Calculated properties

r²SCAN predicts that Zr₂BBr₂ (R-3m) has a r2SCAN electron-phonon resistivity at 300 K in the lowest-resistivity direction of 22.06 μΩ cm. r²SCAN gives NbZrN (P4/nmm) a r2SCAN electron-phonon resistivity at 300 K in the lowest-resistivity direction of 21.75 μΩ cm. r²SCAN predicts that Pt₃Pr₂Si₅ (Ibam) has a r2SCAN electron-phonon resistivity at 300 K in the lowest-resistivity direction of 27.77 μΩ cm. r²SCAN gives SrIn5 (P6/mmm) a r2SCAN electron-phonon resistivity at 300 K in the lowest-resistivity direction of 33.16 μΩ cm, a ρ_max/ρ_min over crystal directions in r2SCAN of 2.73, a phonon-limited resistivity at 77 K from the Ziman formula (r2SCAN) of 10.00 μΩ cm, a phonon-limited (1/ρ)(dρ/dT) at T = 300 K from r2SCAN of 0.337 % per K, an electron transport lifetime τtr at 300 K (Drude model, r2SCAN) of 3.5 fs and a plasma energy ħω_p (r2SCAN) of 5.73 eV. r²SCAN predicts that Cu5ZnP (P4/mmm) has a r2SCAN electron-phonon resistivity at 300 K in the lowest-resistivity direction of 10.23 μΩ cm, a ρ_max/ρ_min over crystal directions in r2SCAN of 1.00, a phonon-limited resistivity at 77 K from the Ziman formula (r2SCAN) of 1.68 μΩ cm, a phonon-limited (1/ρ)(dρ/dT) at T = 300 K from r2SCAN of 0.364 % per K, an electron transport lifetime τtr at 300 K (Drude model, r2SCAN) of 10.7 fs and a plasma energy ħω_p (r2SCAN) of 6.68 eV. r²SCAN gives ZrSc₄N₄ (C2/m) a r2SCAN electron-phonon resistivity at 300 K in the lowest-resistivity direction of 14.01 μΩ cm, a ρ_max/ρ_min over crystal directions in r2SCAN of 3.11, a phonon-limited resistivity at 77 K from the Ziman formula (r2SCAN) of 0.80 μΩ cm, a phonon-limited (1/ρ)(dρ/dT) at T = 300 K from r2SCAN of 0.492 % per K, an electron transport lifetime τtr at 300 K (Drude model, r2SCAN) of 19.5 fs and a plasma energy ħω_p (r2SCAN) of 3.67 eV. r²SCAN gives Nd₅GeSe₄ (I4/m) a r2SCAN electron-phonon resistivity at 300 K in the lowest-resistivity direction of 24.08 μΩ cm. r²SCAN gives Ta2V2C3 (C2/m) a r2SCAN electron-phonon resistivity at 300 K in the lowest-resistivity direction of 23.13 μΩ cm, a ρ_max/ρ_min over crystal directions in r2SCAN of 1.43, a phonon-limited resistivity at 77 K from the Ziman formula (r2SCAN) of 2.57 μΩ cm, a phonon-limited (1/ρ)(dρ/dT) at T = 300 K from r2SCAN of 0.438 % per K, an electron transport lifetime τtr at 300 K (Drude model, r2SCAN) of 10.5 fs and a plasma energy ħω_p (r2SCAN) of 4.24 eV. r²SCAN predicts that Sc₄SiTe₃ (R-3m) has a r2SCAN electron-phonon resistivity at 300 K in the lowest-resistivity direction of 46.15 μΩ cm, a ρ_max/ρ_min over crystal directions in r2SCAN of 1.51, a phonon-limited resistivity at 77 K from the Ziman formula (r2SCAN) of 9.44 μΩ cm, a phonon-limited (1/ρ)(dρ/dT) at T = 300 K from r2SCAN of 0.354 % per K, a Drude transport lifetime τtr at T = 300 K of 9.0 fs and a plasma energy ħω_p (r2SCAN) of 3.23 eV. r²SCAN predicts that ZnTmGe (P6₃/mmc) has a r2SCAN electron-phonon resistivity at 300 K in the lowest-resistivity direction of 21.68 μΩ cm. r²SCAN predicts that NdSb2 (Cmce) has a r2SCAN electron-phonon resistivity at 300 K in the lowest-resistivity direction of 23.52 μΩ cm. r²SCAN predicts that PbCdNa₂ (F-43m) has a r2SCAN electron-phonon resistivity at 300 K in the lowest-resistivity direction of 22.41 μΩ cm.